Computed values

With r2SCAN, we obtain for InNi4Y (F-43m, cubic) a Ni–Ni nearest-neighbor distance of 2.45 Å, a shortest Ni–In bond length of 2.89 Å and a shortest Y–Ni bond length of 2.90 Å.
With r2SCAN, we obtain for Sc4Se3Si (I4/mmm, tetragonal) a shortest Sc–Si bond length of 2.61 Å and a shortest Sc–Se bond length of 2.72 Å.
With r2SCAN+rVV10, we obtain for Ba2S3Zn (Pnma, orthorhombic) a shortest Zn–S bond length of 2.33 Å and a shortest Ba–S bond length of 3.08 Å.
Calculations on F4SW (Pca2_1, orthorhombic) with r2SCAN+rVV10 yield a shortest W–F bond length of 1.84 Å and a shortest W–S bond length of 2.09 Å.
Calculations on CrI2Cl (C2/m) with r2SCAN+U+rVV10 yield a shortest Cr–Cl bond length of 2.38 Å and a shortest Cr–I bond length of 2.72 Å.
With r2SCAN+rVV10, we obtain for CoMnTe2 (P-4m2, tetragonal) a shortest Co–Te bond length of 2.64 Å and a shortest Mn–Te bond length of 2.64 Å.
Calculations on As4MgSn2Zn (I-4, tetragonal) with r2SCAN+rVV10 yield a shortest Zn–As bond length of 2.47 Å, a shortest Mg–As bond length of 2.59 Å and a shortest Sn–As bond length of 2.61 Å.
Calculations on CaBe2Ge2-type Co2P2U with r2SCAN yield a shortest Co–P bond length of 2.21 Å and a shortest U–Co bond length of 2.96 Å.
With r2SCAN+rVV10, we obtain for BaSe2 (I4_1/amd, tetragonal) a Se–Se nearest-neighbor distance of 2.43 Å and a shortest Ba–Se bond length of 3.35 Å.
With r2SCAN, we obtain for O5TaV (Pnma, orthorhombic) a shortest V–O bond length of 1.69 Å and a shortest Ta–O bond length of 1.90 Å.
Calculations on AlBr4Hg (P-1, triclinic) with r2SCAN+rVV10 yield a shortest Al–Br bond length of 2.29 Å and a Hg–Hg nearest-neighbor distance of 2.58 Å.
With r2SCAN, we obtain for AlAs a shortest Al–As bond length of 2.46 Å.
With r2SCAN+rVV10, we obtain for Cl6TaTl2 (C2/m, monoclinic) a shortest Ta–Cl bond length of 2.36 Å and a shortest Tl–Cl bond length of 3.27 Å.
With r2SCAN, we obtain for C6Ta5V (C2/m, monoclinic) a shortest Ta–C bond length of 2.19 Å and a shortest V–C bond length of 2.19 Å.
Calculations on AlAu2GaY (P4/nmm, tetragonal) with r2SCAN yield a shortest Au–Ga bond length of 2.47 Å, a shortest Au–Al bond length of 2.56 Å and a shortest Y–Ga bond length of 3.24 Å.
Calculations on LaO12Y7 (C2/c, monoclinic) with r2SCAN yield a shortest Y–O bond length of 2.23 Å and a shortest La–O bond length of 2.39 Å.